First-principles data

Q: What does WC give for TiNbO4 (I-4m2)?
A: The magnetic moment is 0.09 μB per atom.

Task: estimate the DFT (LDA) result for the (001) surface of orthorhombic MnP (Pnma) (11.7 Å film).
Answer: magnetic moment 0.79 μB per atom

Task: estimate the DFT (PBE) result for CuNi<sub>3</sub>(111) (Pm-3m) (8.1 Å slab) (remark: doubtful).
Answer: magnetic moment 0.38 μB per atom

Task: estimate the DFT (PBE) result for MgCu<sub>2</sub>O<sub>3</sub> (Pmmn) (remark: doubtful).
Answer: magnetic moment 0.04 μB per atom

Q: What does PW91+U give for CdMnZnTe<sub>3</sub>(010) (Imm2) (6.6 Å slab)?
A: The magnetic moment is 0.83 μB per atom.

Q: What does LDA+U give for CrAlO2Cl2 (Pmm2)?
A: The magnetic moment is 0.50 μB per atom.

Task: estimate the DFT (LDA) result for titanium(III) bromide (P-1).
Answer: magnetic moment 0.25 μB per atom

Q: What does r²SCAN+rVV10 give for the (101) surface of L10 NiFe (P4/mmm) (8.2 Å film)?
A: The magnetic moment is 1.82 μB per atom.

Task: estimate the DFT (PBE) result for FeAg<sub>3</sub> (Pm-3m) (remark: not the ground state).
Answer: magnetic moment 0.76 μB per atom

Task: estimate the DFT (PBEsol) result for ilmenite-type MnNiO<sub>3</sub>(0001) (R-3) (9.1 Å slab) (remark: not the ground state; doubtful).
Answer: magnetic moment 0.98 μB per atom

Q: What does DFT (r2SCAN) give for a two-dimensional crystal of TiGaCl<sub>6</sub> (R3) (layer count 2)?
A: The magnetic moment is 0.12 μB per atom.

Q: What does PBE+D3(BJ) give for a two-dimensional crystal of VSnS<sub>4</sub> (P2/m) (1 layer thick)?
A: The magnetic moment is 0.13 μB per atom.

Task: estimate the DFT (PBE) result for D03 triiron aluminide(110) (8.1 Å slab).
Answer: magnetic moment 1.68 μB per atom

Task: estimate the DFT (LDA) result for a two-dimensional crystal of TiVS<sub>4</sub> (P2/m) (1 layer thick).
Answer: magnetic moment 0.00 μB per atom

Task: estimate the PBE+D3(BJ) result for a two-dimensional crystal of CdI2-type vanadium(IV) telluride (1 layer thick).
Answer: magnetic moment 0.25 μB per atom

Q: What does DFT (PBEsol) give for SrMn<sub>2</sub>P<sub>2</sub>(11-20) (P-3m1) (5.7 Å slab)?
A: The magnetic moment is 0.96 μB per atom.

Task: estimate the HSE03 result for a two-dimensional crystal of Nb<sub>3</sub>VS<sub>4</sub>Se<sub>4</sub> (remark: doubtful).
Answer: magnetic moment 0.20 μB per atom

Q: What does DFT (PBEsol) give for the (010) surface of WMn (Cmmm) (8.6 Å film)?
A: The magnetic moment is 0.69 μB per atom.

Q: What does DFT (PBE) give for a thin film exposing the (110) face of NiPt (~8 Å thick ({100} of the parent cubic lattice))?
A: The magnetic moment is 0.51 μB per atom.

Task: estimate the DFT (PBE) result for Rh3Co2Ru7 (P-62m).
Answer: magnetic moment 0.09 μB per atom

Task: estimate the DFT (LDA) result for Co (Cmcm).
Answer: magnetic moment 1.57 μB per atom
When Co (phase not stated) is measured, the saturation moment per atom is 1.72 μB (at absolute zero).

Q: What does PBE+D3(BJ) give for a two-dimensional crystal of HfVSe<sub>4</sub> (P2/m) (1 layer thick)?
A: The magnetic moment is 0.19 μB per atom.

Q: What does rev-vdW-DF2 give for FeCoNi(11-20) (P3m1) (6.2 Å slab)?
A: The magnetic moment is 1.68 μB per atom.

Q: What does DFT (PBE) give for FeCo<sub>3</sub>B<sub>2</sub>(110) (Fmm2) (5.5 Å slab)?
A: The magnetic moment is 0.96 μB per atom.

Task: estimate the DFT (PBE) result for Co<sub>3</sub>Cu<sub>3</sub>Sn<sub>2</sub> (Pmm2).
Answer: magnetic moment 0.32 μB per atom

Q: What does DFT (PBE) give for L12-ordered Fe<sub>3</sub>Pt(111) (8.5 Å slab)?
A: The magnetic moment is 2.16 μB per atom.

Task: estimate the DFT (LDA) result for inverse Heusler Mn<sub>2</sub>RuSi(110) (F-43m) (4.1 Å slab).
Answer: magnetic moment 2.02 μB per atom

Task: estimate the RPBE result for PdNiAu2 (P4/mmm).
Answer: magnetic moment 0.14 μB per atom

Q: What does DFT (r2SCAN) give for a thin film exposing the (010) face of Fe<sub>2</sub>Co (~8 Å thick ({110} of the parent cubic lattice))?
A: The magnetic moment is 2.44 μB per atom.

Task: estimate the DFT (PBEsol) result for CrFe<sub>4</sub>(100) (C2/m) (11.4 Å slab).
Answer: magnetic moment 1.70 μB per atom

Task: estimate the DFT (r2SCAN) result for nickelous oxide(001) (Fm-3m) (4.1 Å slab) (remark: not the ground state).
Answer: magnetic moment 1.00 μB per atom

Task: estimate the DFT (PBE) result for SrTi<sub>2</sub>B<sub>2</sub>O<sub>7</sub> (R32).
Answer: magnetic moment 0.17 μB per atom